Calculated properties

[ωB97M-V//ωB97X-D3(BJ)] gaseous SO2(OH), name: hydroxodioxosulfur (remark: not checked against measurements): vertical IP = 10.87 eV, first adiabatic ionization energy = 9.54 eV, VEA = 2.39 eV, AEA = 3.29 eV, negative-ion vertical detachment energy = 3.89 eV
[r2SCAN with spin–orbit coupling + Boltzmann transport with a constant mean free path] tetragonal GaHf2Sb3 (space group P-4m2, No. 115), r2SCAN structure (remark: not checked against measurements): orbital magnetoresistance with the field perpendicular to the current (three-axis average, field × mean free path = 100 T nm) = 1.1 %, orbital magnetoresistance with the field perpendicular to the current (three-axis average, field × mean free path = 1000 T nm) = 47 %, three-axis-averaged longitudinal orbital magnetoresistance at Bλ = 100 T·nm = 0.35 %, three-axis-averaged longitudinal orbital magnetoresistance at Bλ = 1000 T·nm = 12 %
[CCSD(T)//ωB97X-D3(BJ)] gas-phase dissociation dmae → (CH3)2NCH2CHO + H, parent molecule: 2-dimethylaminoethoxyl radical (remark: not checked against measurements): ΔE_diss(0 K) = 0.70 eV
[rev-vdW-DF2] single W_ad on bare, dimerized Si(100) (buckled, p(2×2)) (remark: the same calculation in r2SCAN+rVV10 missed its lab check on metal adatoms; it lies within the top layers, so is no ordinary adatom): E_ad, free-atom reference (negative for exothermic adsorption) = -6.281 eV
[DD-r2SCAN] magnesia, vacancy–F defect pair (V_Mg–F_O), in its lowest form at each charge (remark: the supercell may bias an open shell's anisotropy; not checked against measurements): P_min (q = +1, E_F at VBM), lowest principal value of the elastic dipole tensor P_ij (P > 0 for expansion) = 1.9 eV, median eigenvalue of P_ij for q = +1 and E_F = E_v (positive = lattice expansion) = 4.2 eV, largest principal value of the elastic dipole tensor in charge state +1 with the Fermi level at the VBM (positive for lattice expansion) = 4.5 eV
[HSE06] O at an interstitial site in amorphous In-Ga-Zn oxide (In:Ga:Zn = 1:4:1 at. ratio), at a site where it rests at charge 0 as a peroxide ion, with O bonded to Ga at 1.84 Å, Zn at 2.04 Å, and O bonded to In at 2.22 Å, Ga at 2.28 Å, Fermi level at the conduction band minimum, against ½O2 (remark: a learned potential made the glass; not checked against measurements, and a related check on crystals missed; a single hole may be bound too weakly; one site in one model; includes a lasting rearrangement of the glass; a lower form of another sort isn't counted): formation energy in charge state -1 = 0.14 eV
[LAK ΔSCF on r2SCAN geometries] non-crystalline In-Ga oxide of metal composition In:Ga = 3:1, In atom (with a share of the trapped electrons; neighbours O at 2.06, 2.16, 2.27 and 2.47 Å; nearest metal In at 2.80 Å; 3.88 Å from the defect) at interstitial H (charge -1; as a hydroxyl; nearest metals In at 2.7 Å, In at 2.7 Å, In at 2.7 Å, In at 2.8 Å and In at 2.9 Å) (remark: not checked against measurements; a learned potential made the glass; it may ionize in a larger cell; metals trap two of the electrons, and in HSE06 such forms are almost never as stable as charge +1; without the cell's charged background, about 0.2 eV higher per unit of positive charge): In 3d core-level binding energy shift relative to the In average in the defect-free film = -0.86 eV
[scalar-relativistic MP2] two-atom system of uncharged Kr and Os in free space, lowest electronic state found, head-on collision, by centre-of-mass energy (remark: not checked against measurements; lacks spin-orbit coupling, which matters here; less sure, as one determinant describes the pair poorly): internuclear separation at closest approach for E = 3 eV = 2.052 angstrom
[B3LYP-D4/C-PCM with 12 explicit outer waters] aqueous [Sn(NH2OH)(OH)4(H2O)], octahedral, singlet, ligand bound by 1 amine N, protonated at O on N; ligand, in any protonation state: hydroxylamine: ⟨r(Sn–N_amine)⟩ = 2.295 angstrom, mean tin–oxygen distance for coordinated OH⁻ = 2.053 angstrom, d_avg(Sn–OH₂) = 2.201 angstrom, number of hydrogen bonds donated to outer-sphere water molecules = 7, hydrogen-bond number N_HB (donor: outer waters, acceptor: solute) = 7
[HSE06] interstitial H in amorphous In-Zn-O with an In/Zn atomic ratio of 1/3, Fermi level at the conduction band minimum, against ½H2 (remark: a learned potential made the glass; not checked against measurements; some of its traps are shallow in r2SCAN, and may ionise in a larger cell): root-mean-square deviation of the formation energy from its site average, charge -1 = 0.38 eV, standard deviation of E_form across sites for q = -1 (only the hydride included at q = -1) = 0.22 eV
[r2SCAN+rVV10//rev-vdW-DF2] reaction cyclo[CH2CHCHCHCHCH]* → C6H6* + H* on Mo/N-terminated β-Mo2N(001) (remark: the same calculation in rev-vdW-DF2 missed its lab check): intrinsic activation energy of the surface step, from the adsorbed reactant = 0.25 eV
[RPBE on r2SCAN+rVV10 geometries] one Bi atom on free-standing pristine monolayer InSe (remark: not checked against measurements; assumes that the spin changes freely): barrier to cross the sheet from its landing position = 1.92 eV